Simulation summary

Task: estimate the ωB97M-V/SMD//B3LYP-D4 with no outer waters result for [Hg(C2H3O2)(OH)(H2O)2](aq) (distorted seesaw, singlet, ligand bound by 1 carboxyl O; ligand, in any protonation state: acetate).
Answer: HOMO energy -10.311 eV, LUMO energy (may be a diffuse state) 0.328 eV, continuum solvation energy -112.8 kJ/mol and dipole moment 6.80 D

Q: What does ωB97M-V/SMD//B3LYP-D4 with no outer waters give for [Mo(C6H4O2)(H2O)4]⁺ dissolved in water (octahedral, quartet, ligand bound by 2 phenolic O; ligand, in any protonation state: catecholate) (remark: a structure keeps a stray imaginary mode)?
A: The HOMO energy is -7.245 eV, the LUMO energy (may be a diffuse state) is 0.451 eV, the continuum solvation energy is -423.6 kJ/mol and the dipole moment (about the center of mass) is 20.14 D.

Task: estimate the ωB97M-V/SMD//B3LYP-D4 with no outer waters result for [Ga(C6H5N3)2(H2O)4]³⁺ dissolved in water (octahedral, singlet, ligand bound by 2 ring N, protonated at ring N ×2; ligand, in any protonation state: benzotriazole).
Answer: HOMO energy -9.553 eV, LUMO energy (may be a diffuse state) -0.173 eV, continuum solvation energy -1575.7 kJ/mol and dipole moment (about the center of mass) 18.60 D

Task: estimate the ωB97M-V/SMD//B3LYP-D4 with no outer waters result for aqueous [Ce(NO2)(H2O)7]²⁺ (distorted capped square antiprismatic, doublet, ligand bound by 2 O; ligand, in any protonation state: nitrite).
Answer: HOMO energy -9.246 eV, LUMO energy (may be a diffuse state) 0.288 eV, continuum solvation energy -966.9 kJ/mol and dipole moment (about the center of mass) 11.14 D

Task: estimate the ωB97M-V/SMD//B3LYP-D4 with no outer waters result for [Ge(C2H4O2)(OH)(H2O)]⁺ dissolved in water (distorted trigonal pyramidal, singlet, ligand bound by 1 carboxyl O, protonated at carboxyl O; ligand, in any protonation state: acetate).
Answer: HOMO energy -10.196 eV, LUMO energy (may be a diffuse state) 0.633 eV, continuum solvation energy -271.1 kJ/mol and dipole moment (about the center of mass) 3.88 D

Task: estimate the ωB97M-V/SMD//B3LYP-D4 with no outer waters result for aqueous [TiO(C2H3NO2)(OH)2]²⁻ (distorted square pyramidal, singlet, ligand bound by 1 O on N and 1 carbonyl O; ligand, in any protonation state: acetohydroxamate).
Answer: HOMO energy -7.872 eV, LUMO energy (may be a diffuse state) 0.926 eV, continuum solvation energy -894.6 kJ/mol and dipole moment (about the center of mass) 9.89 D

Q: What does ωB97M-V/SMD//B3LYP-D4 with no outer waters give for aqueous [Sn(H3SiO4)(OH)(H2O)2] (seesaw, singlet, ligand bound by 1 O, protonated at O ×3; ligand, in any protonation state: silicate)?
A: The HOMO energy is -9.251 eV, the LUMO energy (may be a diffuse state) is 0.670 eV, the continuum solvation energy is -121.1 kJ/mol and the dipole moment is 5.90 D.

Q: What does ωB97M-V/SMD//B3LYP-D4 with no outer waters give for aqueous [Hg(CH2N5)(OH)(H2O)] (T-shaped, singlet, ligand bound by 1 ring N; ligand, in any protonation state: 5-aminotetrazolate)?
A: The HOMO energy is -8.930 eV, the LUMO energy (may be a diffuse state) is 0.546 eV, the continuum solvation energy is -141.3 kJ/mol and the dipole moment is 13.48 D.